{"compound": "RbCO2N5", "space_group": "Cc, no. 9", "method": "at 0 K, r2SCAN+rVV10", "maximum rij^S [pm/V]": 3.18, "maximum clamped electro-optic figure of merit n³r [pm/V]": 12.6, "maximum clamped electro-optic figure of merit n³r/ε (ε along the field) [pm/V]": 2.89}